{"formula": "O_i in amorphous Ga2O3", "case": "at a site where it rests at charge 0 as a peroxide ion, with O bonded to Ga at 1.88 Å, Ga at 2.08 Å, and O bonded to Ga at 1.88 Å, Ga at 2.01 Å, Fermi level at the conduction band minimum, against ½O2", "xc": "HSE06 hybrid DFT", "remark": "a learned potential made the glass; not checked against measurements, and a related check on crystals missed; a single hole may be bound too weakly; one site in one model; a lower form of another sort isn't counted", "formation energy in charge state -1 [eV]": -0.32}
{"formula": "pristine α-Al2O3(0001)", "case": "reaction AlCl3(py)* + pyridine(g) → AlCl3(py)2* (py = pyridine) at a top Al atom (originally bonded to 3 O), 1.37 nm² cell", "xc": "rev-vdW-DF2//r²SCAN+rVV10", "remark": "not checked against measurements; a state may be metastable; crowded by its periodic images", "energy change on ligand uptake [eV]": -0.85}
{"formula": "TiSi2", "sg": "Fddd", "case": "Hf_Ti defect, with a the shortest axis and c the longest", "xc": "PBEsol + defect scattering theory", "remark": "not checked against measurements", "Tr(Δρ0)/(3c) (c → 0) [μΩ cm per at.%]": 0.429}
{"formula": "loss of H⁺ from [Y(HO2)(H2O)6]²⁺ to form [Y(HO2)(OH)(H2O)5]⁺ in aqueous solution", "case": "ligand, in any protonation state: peroxide", "xc": "ωB97M-V/SMD//B3LYP-D4 with 12 explicit outer waters plus a DLPNO-CCSD(T) correction found without them", "remark": "the same calculation in ωB97M-V/SMD missed its lab check; the method's mean absolute error on like measurements is 1.9 log units", "pKa (25 °C)": 5.6}
{"formula": "an extra Fe atom in amorphous SiO2", "case": "Fermi level at mid-gap", "xc": "PBEsol on r²SCAN geometries", "remark": "not checked against measurements; a learned potential made the glass", "q of the most stable charge state [e]": 1}
{"formula": "beta-Si3N4", "sg": "P63/m", "case": "O_i defect, charge -2, no free-carrier scattering, 1e20 defects/cm³, averaged over directions", "xc": "HSE06 (partly with r²SCAN force constants) + T-matrix and Boltzmann transport", "remark": "the same calculation in r2SCAN missed its lab check on dopants that give free carriers; the defect's scattering is probably a little low; this method makes the pure crystal's conductivity far too high", "lattice contribution to the thermal conductivity at 200 K [W/(m·K)]": 171, "lattice contribution to the thermal conductivity at 400 K [W/(m·K)]": 84.8, "lattice contribution to the thermal conductivity at 600 K [W/(m·K)]": 58.0}
{"formula": "amorphous oxide of Ga and Zn in the atomic ratio 1:2", "case": "H atom (neighbours Zn at 1.74 Å (which has 4 O), Zn at 1.83 Å (4 O), Zn at 1.87 Å (4 O); nearest O at 2.28 and 2.35 Å) at interstitial H (charge 0; as H on metal; nearest metals Zn at 1.7 Å, Zn at 1.8 Å, Zn at 1.9 Å, Zn at 2.8 Å and Zn at 3.5 Å)", "xc": "HSE06 on r²SCAN geometries", "remark": "a learned potential made the glass; the structure isn't a minimum in HSE06; this form is never the stable one in HSE06", "¹H isotropic hyperfine coupling constant [MHz]": 693, "¹H HFCC (smallest-magnitude principal component) [MHz]": 691, "intermediate-magnitude principal value of the ¹H hyperfine tensor [MHz]": 693, "largest-magnitude eigenvalue of the ¹H hyperfine matrix [MHz]": 696}
{"formula": "InAl7N8", "sg": "Cm", "case": "C_In defect, an ordered alloy", "xc": "r²SCAN with HSE06 band edges", "remark": "a charge may not be stable; this method missed its lab check on levels", "zero-phonon line energy E_ZPL for capture of a hole by the defect with charge 0 [eV]": 3.80, "Franck-Condon shift dFC for capture of a hole by a center of charge 0 [eV]": 1.24, "mean phonon energy ħω for hole capture at q = 0 [meV]": 68, "lower bound to the Huang-Rhys S factor for hole capture at a centre in charge state 0": 18.1, "classical NMP hole-capture barrier (initial charge state 0) [eV]": 1.33, "emission FWHM at 300 K for hole capture in charge state 0 [eV]": 0.73}
{"formula": "gas-phase dipolar dissociation e⁻ + BCl → B⁺ + Cl⁻ + e⁻", "xc": "ωB97M-V//ωB97X-D3(BJ)", "remark": "not checked against measurements", "thermochemical threshold Eth(0 K) [eV]": 10.00}
{"formula": "AlN", "sg": "P63mc", "case": "ordered Zn-for-Al substitution (1 per 8 Al sites), wurtzite structure, neutral Al7ZnN8 cell of symmetry P3m1, in shear on (10-10) along [-12-10], other stresses relaxed", "xc": "r2SCAN meta-GGA", "normal strain εn across the shear plane at γ = 1.4% [%]": 0.0, "normal strain εn across the shear plane at γ = 3.5% [%]": 0.2, "normal strain εn across the shear plane at γ = 7% [%]": 0.6, "normal strain εn across the shear plane at γ = 10.5% [%]": 1.0, "normal strain εn across the shear plane at γ = 14% [%]": 1.6, "normal strain εn across the shear plane at γ = 17.5% [%]": 2.1}
{"formula": "the gas-phase dissociative ionization e⁻ + SnCl3(NiPr2) → SnCl2(NiPr2)⁺ (as loosely held pieces) + Cl + 2 e⁻", "xc": "r²SCAN-D4//ωB97X-D3(BJ)", "remark": "not checked against measurements", "thermochemical threshold Eth(0 K) [eV]": 8.98}
{"formula": "Al(N(CH3)2)Cl2* decomposition to Al(N(CH3)2)Cl* + Cl* over the Al/Sc-terminated (111) surface of Al3Sc", "xc": "rev-vdW-DF2", "remark": "this method missed its lab check", "Ea from the adsorbed reactant [eV]": 0.30, "transition-state energy relative to the gas-phase reactant [eV]": -1.74}
{"formula": "reaction intermediate of TaBr5 + BH3 → TaHBr4 + BH2Br (ligand exchange, gas phase)", "case": "singlet, with both the old and the new bonds", "xc": "PW6B95-D3(BJ)//ωB97X-D3(BJ)", "remark": "not checked against measurements", "ΔH(298 K) relative to separated reactants [kJ mol⁻¹]": -84.8}
{"formula": "gaseous TiI3", "case": "name: titanium triiodide", "xc": "PBE0-D3(BJ)//ωB97X-D3(BJ)", "remark": "not checked against measurements; probably a little low, as the bonds to iodine come out too short", "EA (vertical) [eV]": 2.12, "anion VDE [eV]": 2.78}
{"formula": "substrate-free HfO2 film with a thickness of 8 cation layers, cut parallel to the (101) plane of the polar Pca21 crystal", "case": "polar axis c, with 1 × (O replaced by 2 F) on each face per 36 Å² cell", "xc": "one-shot HSE06 on r²SCAN+rVV10 orbitals and geometries", "remark": "not checked against measurements; it may have no barrier to the lower form; only metastable; the k-mesh can miss a band edge", "electron affinity (EA) based on the bulk conduction band edge, on the face with positive polarisation charge [eV]": 2.04, "bulk-based EA of the negatively polarized surface [eV]": 4.39}
{"formula": "LiPdIn2", "sg": "Fm-3m", "case": "r2SCAN structure", "xc": "DFT (PBEsol)", "average Fermi velocity [×10⁵ m/s]": 11.5}
{"formula": "adlayer of Me-amd on Ru/Si-terminated CsCl-type RuSi(110)", "case": "0.97 nm² cell, Me-amd: N,N'-dimethylacetamidinate", "xc": "optB88-vdW//rev-vdW-DF2", "remark": "not checked against measurements; the surface itself rearranges; at best metastable in rev-vdW-DF2; a forced packing, past saturation", "mean formation energy per adsorbate at 5.1 per nm², referenced to CH4(g), NH3(g) and H2(g) [eV]": 4.94}
{"formula": "single W atom on freestanding 1H-MoSe2 monolayer with one Se vacancy in the top Se layer", "xc": "RPBE on r²SCAN+rVV10 geometries", "remark": "the same calculation in r2SCAN+rVV10 missed its lab check; a lower state that displaces an atom of the sheet isn't counted", "maximum binding energy over all sites, relative to the free atom (positive = bound) [eV]": 4.21, "lowest-energy-site energy with respect to an adatom on the pristine monolayer [eV]": -3.23}
{"formula": "aqueous cleavage of the Hf-O bond of Hf(OH)3-OZr(OH)3 (a cluster model of doped or mixed HfO2) by HF", "case": "3 further explicit waters, etchant at 1 mol/L, a path on which the metal first binds the new group", "xc": "PBE0-D3(BJ)/SMD//B3LYP-D4", "remark": "this method missed its lab check; the change with temperature is unreliable; the metal has fewer neighbors than in many solids, so may react far more easily than its film; the metal may hold too few waters; ωB97M-V's barriers on metals are below measured ones; forms with a further bridge, which can be much lower, were left out", "log10 k (Eyring, per bond, k in s⁻¹, 80 °C, 1 M etchant)": 4.0}
{"formula": "MgCl(H2O)5⁺ (aq)", "case": "octahedral, singlet", "xc": "ωB97M-V/SMD//B3LYP-D4 with no outer waters", "WBI(Mg–Cl)": 0.17, "smallest Mg–O(water) Wiberg bond index (WBI)": 0.08, "WBI_max(Mg–OH₂)": 0.09}
{"formula": "gas-phase dissociation Rh(allyl)(CO)3⁺ → Rh(allyl)(CO)2 + CO⁺", "xc": "ωB97M-V//ωB97X-D3(BJ)", "remark": "not checked against measurements", "E_diss at 0 K [eV]": 7.24}
{"formula": "pre-reactive complex of the abstraction NbF5 + SiCl3 → NbF4 + SiCl3F in the gas phase", "case": "doublet", "xc": "PBE0-D3(BJ)//ωB97X-D3(BJ)", "remark": "not checked against measurements", "ΔH(298 K) relative to separated reactants [kJ mol⁻¹]": -14.6}
{"formula": "diamond-cubic Ge", "sg": "Fd-3m", "xc": "r2SCAN meta-GGA", "isotropic on-site force constant of Ge [eV/Å²]": 11.7}
{"formula": "BN", "sg": "F-43m", "case": "Sb on N's site at the coherent twin boundary on (111), a rotation twin, charge 0", "xc": "r2SCAN meta-GGA", "remark": "not checked against measurements", "segregation energy at the site closest to the fault plane (negative = bound) [eV]": -0.305, "Δγ per 1% of sites (dilute random solution estimate) [mJ/m²]": -2.8}
{"formula": "α-cristobalite SiO2(101) slab bearing 4.9 single silanols (≡Si-OH) per square nanometer of surface", "case": "band of the antisymmetric N-H stretch of NH2 bonded to Mo (one mode per cell) at the reacting site after the step O-MoCl4* + NH3 → O-MoCl3(NH2)* + HCl (earlier: MoCl5 binds at O-H and loses Cl as HCl), 1.6 nm² cell", "xc": "r²SCAN+rVV10", "remark": "the product may have lower forms", "mean length of the bonds involved in the stretch [angstrom]": 1.016, "k∥ (Cartesian, interatomic, along the bond) [eV/Å²]": 40.8}
{"formula": "gas-phase dissociative ionization e⁻ + InBr3(OMe2) → InBr2(OMe2)⁺ + Br + 2 e⁻", "xc": "B2GP-PLYP-D3(BJ)//ωB97X-D3(BJ)", "remark": "not checked against measurements", "thermochemical threshold Eth(0 K) [eV]": 10.15}
{"formula": "Cu with native oxide, represented by Cu2O(100) bearing 5.6 bridging OH/nm², compared to SiOCH-like methylated a-SiO2 bearing 2.8 Si-CH3/nm² and 1.4 OH/nm²", "case": "initial uptake of bis(ethylcyclopentadienyl)ruthenium after the inhibitor acetylacetone (enol) (100 Pa; a full layer wherever it stays), precursor at 10 Pa", "xc": "transition-state theory on HSE06-D3(BJ)//r²SCAN+rVV10 (no better than guessing on published processes)", "remark": "r2SCAN+rVV10 missed its lab check on sticking probabilities; first steps on ideal surfaces, not a film's selectivity; one patch of a glass that a learned potential made; the slab may have a lower form; this approach missed its lab check on selectivity; uptake on SiOCH may be too high; uptake on oxidised Cu may be too low", "log10(rate on oxidised Cu / rate on SiOCH) at 250 °C": -15.1, "log10(rate on oxidised Cu / rate on SiOCH) at 350 °C": -12.8}
{"formula": "gas-phase ion-pair formation e⁻ + ZrCp2Me → ZrCpMe⁺ + Cp⁻ + e⁻", "xc": "ωB97M-V//ωB97X-D3(BJ)", "remark": "not checked against measurements", "thermochemical threshold Eth(0 K) [eV]": 8.71}
{"formula": "the gas-phase reaction SbEt3 + NH3 → SbEt2(NH2) + C2H6", "xc": "PBE0-D3(BJ)", "magnitude of the imaginary frequency at the transition state [cm-1]": 827, "breaking N-H bond length in the transition state [angstrom]": 1.135, "breaking Sb-C bond length in the transition state [angstrom]": 2.741, "length of the incipient C-H bond at the first-order saddle point [angstrom]": 1.642, "length of the incipient Sb-N bond at the first-order saddle point [angstrom]": 2.217}
{"formula": "gaseous ZrCl4(AsH3)", "case": "name: (arsine)tetrachlorozirconium", "xc": "binary-encounter-Bethe (BEB) theory on Hartree-Fock orbitals with an ωB97M-V threshold", "remark": "not checked against measurements; Hartree-Fock's electronic state may differ from DFT's", "total electron-impact ionization cross section at 100 eV [Å²]": 19.3, "total electron-impact ionization cross section at 200 eV [Å²]": 15.0, "total electron-impact ionization cross section at 500 eV [Å²]": 8.58, "total electron-impact ionization cross section at 1000 eV [Å²]": 5.15}
{"formula": "perovskite phase of SrSnO3", "case": "(001) film at 0% biaxial strain, space group Pnma", "xc": "DD-PBE0 on r²SCAN+rVV10 geometries", "remark": "not checked against measurements", "computed band-gap energy [eV]": 4.14}
{"formula": "V_O defect in the interface region of a-ZrO2 on a-Al2O3", "case": "0.1 Å into the amorphous Al2O3 from interface 1, total charge 0, reaction: the O vacancy + H2 → 2 H on its cations", "xc": "RPBE", "remark": "one path at one site in one model; the H2 is bound to the site; not checked against measurements", "energy of the reaction-path end point relative to the neutral site and H2 at infinite separation [eV]": 0.09}